Computed values

CrPSe₃S(1 1 1) in C2/m, top layer Se, then CrS
functional: r²SCAN+rVV10
γ_surf: 0.32 J/m²

MnCu₄In(101̄0) in P6₃mc, top layer MnCuIn, then 2 Cu
functional: r²SCAN
γ_surf: 1.42 J/m²

Zr2VFe3 in R-3m, (01-12) surface, ending in half a plane of VFe over Zr
functional: r²SCAN
γ_surf: 2.40 J/m²

Cd₂GeAs₄(1 0 1) in Pnma, top layer 2 Cd, then As
functional: r²SCAN
γ_surf: 0.50 J/m²